DFT results

r2SCAN+rVV10 gives the rhombohedral GeSbTe₃ (0001) surface in R3̄ an E_surf of 0.15 J/m².
r2SCAN+rVV10 predicts that the trigonal Po₂Te₃ (101̄0) surface in P3₁21 has an E_surf of 0.27 J/m².
r2SCAN gives the monoclinic PtVB₅As₂P₄O₂₆ (001) surface in P2 (remark: may be polar) an E_surf of 0.82 J/m².
r2SCAN gives the monoclinic CsNb₃Se₃ (101̄) surface in P2₁/m an E_surf of 0.14 J/m².
r2SCAN predicts that the cubic Ru₄AlSi₃ (211) surface in Im3̄m has an E_surf of 2.37 J/m².
r2SCAN gives the (210) facet of strontianite (strontium carbonate) in Pnma an E_surf of 0.55 J/m².
PBEsol predicts that the tetragonal Mo₃Tc₄RuAl₂ (001) surface in P4/mmm has an E_surf of 2.47 J/m².
r2SCAN predicts that the (-111) surface of TaFe2Ru9Ga2Al4 in P-1 has an E_surf of 2.80 J/m².
r2SCAN gives the (100) surface of Zn9Ga4Te11 in Cm an E_surf of 0.27 J/m².
r2SCAN gives the rhombohedral Cu₉Zn₅ (011̄8) surface in R3̄m an E_surf of 1.31 J/m².
r2SCAN gives the rhombohedral AcHO (0001) surface in R3̄m an E_surf of 0.37 J/m².
r2SCAN predicts that the triclinic Li₃CaSbO₅ (12̄2) surface in P1̄ has an E_surf of 0.93 J/m².